Formula  Space group  Theory  Formation energy from the elements [eV/atom]  observed
cubic Sr4Re6O19 (strontium rhenium oxide)  #197  r2SCAN  -2.22  -
orthorhombic TaOsP (tantalum osmium phosphide)  #62  r2SCAN  -0.62  -
monoclinic Ba2LaAuO4(O2)  #7  r2SCAN  -2.23  -
monoclinic Sc2TiO5 (scandium titanium oxide)  #8  r2SCAN  -3.56  -
orthorhombic CaHgSiS4  #40  r2SCAN+rVV10  -1.10  -
tetragonal Zn2BiSb3 (zinc bismuth antimonide)  #76  r2SCAN  -0.04  -
Ni2In-type Cs2Pt  P63/mmc  optB86b-vdW  0.09  -
tetragonal LiFeAs (lithium iron arsenide)  #129  r2SCAN  -0.50  -
r-BS  #166  HSE06+D3  -0.51  -
tetragonal CdIn2GeN4  #121  r2SCAN+rVV10  -0.15  -
KBiP2S6  R3  r2SCAN  -0.58  -
rhombohedral SnTa2O6 (tin tantalum oxide)  #160  r2SCAN  -2.72  -
hexagonal LiBa2Zr(PO4)3  #173  r2SCAN  -3.01  -
orthorhombic TiTaIrPtSi2  #25  PBEsol  -0.83  -
tetragonal ZnSe (zinc selenide)  #136  r2SCAN  -0.80  ZnSe (F-43m): formation enthalpy -163 kJ/mol (298 K)
InGaSe3S2  Cc  r2SCAN+rVV10  -0.48  -